Simulation summary

| Compound | Symmetry | Method | Remark | ΔHf [eV per atom] | measured |
|---|---|---|---|---|---|
| Ba3Pb2SnS6 | C2 | PET-MAD-S 1.6 (machine-learned potential) | - | -1.53 | - |
| S1 Se1 Sn1 Sr1 | Pmm2 | HSE06 | - | -1.32 | - |
| Ag2 C3 Cu1 N3 S3 | Cm | SevenNet-0 (machine-learned potential) | - | 0.15 | - |
| BaYSe2F | P4/mmm | AM05 | doubtful: it includes the strain energy of another functional's geometry | -2.64 | - |
| indium sulfide | C2/c | r2SCAN | - | -0.70 | In2S3 (I41/amd): formation enthalpy -355.8 kJ/mol (298 K) |
| As1 Pd1 Sc1 | F-43m | PET-OMat-S (machine-learned potential) | - | -1.02 | - |
| magnesium germanium nitride | R3m | LDA | doubtful: it includes the strain energy of another functional's geometry | -0.77 | - |
| Al1 As2 Ga4 P3 | R3m | r2SCAN | - | -0.53 | - |
| Ag1 Ba1 S1 Se1 Te1 Y1 | Cmc21 | r2SCAN | - | -1.75 | - |
| Al2 P4 Sn1 Zn1 | I-42m | HSE06 | - | -0.50 | - |
| Ge3 Pb4 Sn3 | R3m | PET-OMat-S (machine-learned potential) | - | 0.20 | - |
| Ba1 Ge4 Sb4 Sr1 | P2/m | PET-OMAD-S (machine-learned potential) | doubtful: it includes the strain energy of another functional's geometry | -0.30 | - |